{"compound": "NaReO₄", "space_group": "I4₁/a", "system": "p-type conduction", "method": "r2SCAN+SOC", "thermopower at 900 K for a doping level of 1e+18 cm⁻³ [μV K⁻¹]": 886, "thermopower at 900 K for a doping level of 1e+19 cm⁻³ [μV K⁻¹]": 688, "thermopower at 900 K for a doping level of 1e+20 cm⁻³ [μV K⁻¹]": 490, "thermopower at 900 K for a doping level of 1e+21 cm⁻³ [μV K⁻¹]": 295}
{"compound": "EuGe2-type CaSi₂", "space_group": "P3̄m1", "system": "p-type conduction", "method": "r2SCAN+SOC", "remark": "The undoped crystal's own electrons and holes change the coefficient by 10 μV/K or more up to 10²¹ per cm³ at 300 K, up to 10²¹ at 600 K and up to 10²¹ at 900 K, and the second set's often at heavier doping and lower temperature too. Those values, of which some even have their sign reversed, hang on the overlap, and on giving electrons and holes the same relaxation time. r2SCAN can close a real gap", "thermopower at 900 K for a doping level of 1e+18 cm⁻³ [μV K⁻¹]": -31, "thermopower at 900 K for a doping level of 1e+19 cm⁻³ [μV K⁻¹]": -31, "thermopower at 900 K for a doping level of 1e+20 cm⁻³ [μV K⁻¹]": -31, "thermopower at 900 K for a doping level of 1e+21 cm⁻³ [μV K⁻¹]": -23}
{"compound": "Pd(SO₄)₂", "space_group": "C2/m", "system": "conduction-band electrons", "method": "HSE06+SOC", "thermopower at 900 K for a doping level of 1e+18 cm⁻³ [μV K⁻¹]": -784, "thermopower at 900 K for a doping level of 1e+19 cm⁻³ [μV K⁻¹]": -585, "thermopower at 900 K for a doping level of 1e+20 cm⁻³ [μV K⁻¹]": -388, "thermopower at 900 K for a doping level of 1e+21 cm⁻³ [μV K⁻¹]": -194}
{"compound": "Ag5ScF8", "space_group": "C2", "system": "holes", "method": "HSE06+SOC", "remark": "The holes are so heavy that they may hop rather than move in bands, which the calculation assumes", "thermopower at 900 K for a doping level of 1e+18 cm⁻³ [μV K⁻¹]": 854, "thermopower at 900 K for a doping level of 1e+19 cm⁻³ [μV K⁻¹]": 656, "thermopower at 900 K for a doping level of 1e+20 cm⁻³ [μV K⁻¹]": 458, "thermopower at 900 K for a doping level of 1e+21 cm⁻³ [μV K⁻¹]": 260}